Compound, Symmetry, Case, Method, Remark, Result
In2Al5Sb7, "R3m, rhombohedral", -, r²SCAN, without LO-TO splitting, highest zone-center phonon 327 cm⁻¹
Ge5SSeTe3, Cm, -, PET-OMAD-S (machine-learned potential), without LO-TO splitting, highest zone-center phonon 231 cm⁻¹
FeSeS, "Pmn2_1, orthorhombic", -, HSE06, -, theoretical smallest direct gap 2.520 eV
BaRh2Sn, R-3m, -, r²SCAN, -, formation energy -0.5 eV per atom
isokite (CaMgPO4F), -, applied [100]–[010] shear of +1.12%, revM11, -, theoretical band gap 13.5 eV
In4AlPSb4, "I-4m2, tetragonal", -, HSE06, -, electron effective mass 0.04 electron masses
In2Ga3Sb3As2, "R3m, rhombohedral", -, HSE06, -, theoretical band gap 0.0 eV
Zn5S4Te, "R3m, rhombohedral", -, HSE06, doubtful: it includes the strain energy of another functional's geometry, formation energy -0.8 eV per atom
Y3ZrSn2, P-4m2, -, HSE06, -, density of states within about 0.2 eV of the Fermi level 0.688 states/eV per atom
Ge3N4, P31c, +2.4% biaxial strain in the (11-20) plane, LDA, -, "energy relative to the unstrained cell 15.18 meV/atom; mean in-plane stress, positive in tension 8.309 GPa"
Zn3SSeTe, "Cm, monoclinic", -, r²SCAN, -, lattice constant a 13.42 Å; lattice constant b 4.054 Å; lattice constant c 5.701 Å; density 5.140 g/cm³; mean distance to the nearest neighbour 2.411 Å; β of the conventional cell 115.1 °
ZnHg3S4, "Amm2, orthorhombic", -, r²SCAN, -, volume 24 Å³ per atom
Sr2AgAu4Sb3, "P-4m2, tetragonal", -, r²SCAN, -, volume 25 Å³ per atom
chalcostibite CuSbS2, -, -1.6% uniaxial strain parallel to [010], GGA-PBEsol, -, "energy relative to the unstrained cell 1.388 meV/atom; uniaxial stress, positive in tension -1.396 GPa"
Ir3Au, "R-3m, rhombohedral", (0001)-plane biaxial strain: +2%, r²SCAN, -, theoretical band gap 0.0 eV
MnRh2, "C2/m, monoclinic", using the MnPd2 cell parameters, BLYP, -, density of states within about 0.2 eV of the Fermi level 1.368 states/eV per atom; spin polarisation near the Fermi level 38.06 %; largest spin moment on one atom 3.441 μB
TaMoRu3Ag3, "P-6m2, hexagonal", -, r²SCAN, -, formation energy 0.3 eV per atom
MgTiNi2, "Fm-3m, cubic", -, r²SCAN, -, density 5.913 g/cm³; mean distance to the nearest neighbour 2.586 Å; lattice constant a 5.971 Å; mean distance from the Ti site to its 8 nearest neighbours 2.586 Å
Ge3Si11, "R3m, rhombohedral", -, WC, -, theoretical smallest direct gap 1.187 eV
LiLuNiSn, "F-43m, cubic", (001)-plane biaxial strain: -1%, GGA-PBEsol, -, lowest optical phonon at the zone centre (negative if imaginary) 145.8 cm⁻¹
HfZr2NbN4, Pmmm, -, r²SCAN, -, volume 12 Å³ per atom
CuAlF5, "Immm, orthorhombic", -, vdW-DF2, -, largest spin moment on one atom 0.771 μB
WRuCo2, "I-4m2, tetragonal", -, TASK, -, density of states within about 0.2 eV of the Fermi level 0.946 states/eV per atom; mean Fermi velocity 3.419 10⁵ m/s; spin polarisation near the Fermi level -47.27 %; largest spin moment on one atom 1.674 μB
La2PtPdP2, P-6m2, -1% biaxial strain in the (0001) plane, GGA-PBEsol, without LO-TO splitting, highest zone-center phonon 306 cm⁻¹
AgGaSiSe4, "I-4, tetragonal", -, r²SCAN, -, volume 26 Å³ per atom
MgCd3Te4, "P-43m, cubic", -, r²SCAN, -, lowest optical phonon at the zone centre (negative if imaginary) 35.82 cm⁻¹; mean lattice thermal conductivity at 300 K 5.234 W/(m K); mean lattice thermal conductivity at 300 K with a single isotope of each element 5.314 W/(m K)
La3Sb2S, "P-3m1, trigonal", -, MACE-MPA-0 (machine-learned potential), -, elastic constant C44 46.96 GPa; Poisson's ratio (Hill average) 0.266; longitudinal speed of sound in a polycrystal 3.996 km/s; transverse speed of sound in a polycrystal 2.258 km/s; elastic Debye temperature 236.2 K
Ba2Sc2P2N, "I4/mmm, tetragonal", -, GGA-PBEsol, -, elastic constant C33 6.29 GPa; elastic constant C44 9.62 GPa; Poisson's ratio (Hill average) 0.174; longitudinal speed of sound in a polycrystal 3.687 km/s; transverse speed of sound in a polycrystal 2.316 km/s; elastic Debye temperature 257.0 K
In2Al3GaAs4P2, "Cm, monoclinic", at a pressure of 1 GPa, DD-RSH-CAM, -, theoretical band gap 1.6 eV
CrB-type YGe, -, -1.2% uniaxial strain parallel to [100], optB88-vdW, -, lowest optical phonon at the zone centre (negative if imaginary) 91.79 cm⁻¹
Mg3ZnO4, "Pmmm, orthorhombic", (001)-plane biaxial strain: +2.4%, rigid-ion Morse (force field), -, "energy relative to the unstrained cell 11.28 meV/atom; mean in-plane stress, positive in tension 7.746 GPa"
VWRhPt, "Pmmm, orthorhombic", -, PET-OMat-S (machine-learned potential), -, shear modulus (Hill average) 130.8 GPa; Young's modulus (Hill average) 335.9 GPa; Poisson's ratio (Hill average) 0.284; longitudinal speed of sound in a polycrystal 5.348 km/s; transverse speed of sound in a polycrystal 2.936 km/s; elastic Debye temperature 398.9 K